DFT results

In<sub>2</sub>CrF<sub>8</sub> (C2/m); r2SCAN+U (remark: elastically unstable); elastic tensor component C<sub>46</sub>: -6.5 GPa
CaSiF6 (R-3); r²SCAN; elastic tensor component C<sub>11</sub>: 34.6 GPa; elastic tensor component C<sub>12</sub>: -17.3 GPa; elastic tensor component C<sub>13</sub>: 12.2 GPa; elastic tensor component C<sub>33</sub>: 53.7 GPa; elastic tensor component C<sub>44</sub>: 37.9 GPa; elastic tensor component C<sub>14</sub>: -19.6 GPa